{"formula": "Ac1 Na2 Se4 Y1", "sg": "P2/m, monoclinic", "xc": "r2SCAN", "lowest q = 0 optical phonon frequency ν_opt (minus sign if imaginary) [cm-1]": 53.46, "mean electronic dielectric constant ε∞": 5.169, "orientationally averaged refractive index in the long-wavelength limit": 2.274}
{"formula": "Cs2 K2 P2 Zn1", "sg": "R-3m, rhombohedral", "xc": "SOGGA", "lowest q = 0 optical phonon frequency ν_opt (minus sign if imaginary) [cm-1]": 40.51}
{"formula": "Cs1 Ir1 Te2", "sg": "P-3m1, trigonal", "xc": "r²SCAN+D3(BJ)-ATM", "lowest q = 0 optical phonon frequency ν_opt (minus sign if imaginary) [cm-1]": 51.94, "mean electronic dielectric constant ε∞": 10.55, "orientationally averaged refractive index in the long-wavelength limit": 3.249}
{"formula": "WAl2", "sg": "Cmcm", "xc": "HSE06", "lowest q = 0 optical phonon frequency ν_opt (minus sign if imaginary) [cm-1]": 128.5}